DFT results

compound & system & method & remark & quadrupole coupling C_Q of ⁷¹Ga [MHz] & field-gradient asymmetry η \\
\hline
am-InGaZnO$_4$ & Ga atom (bonded to 4 O at 1.83 to 1.91 Å), non-defective cell, melt-quench realization 2 & DFT-r2SCAN & such values missed their lab check; a learned potential made the glass & 16.6 & 0.47 \\